DFT results

a-InGaZnO4, O atom (bonded to 1 In, 1 Ga and 1 Zn; 3.88 Å from the defect) at an O vacancy holding one H (charge +1; as H on metal; the missing O was bonded to 2 In, 1 Ga and 1 Zn; nearest metals In at 2.0 Å, Zn at 2.1 Å, Ga at 2.2 Å, In at 2.8 Å and Zn at 3.2 Å) | LAK on r2SCAN geometries (remark: such values missed their lab check; a learned potential made the glass) | quadrupole coupling C_Q of ¹⁷O: 5.07 MHz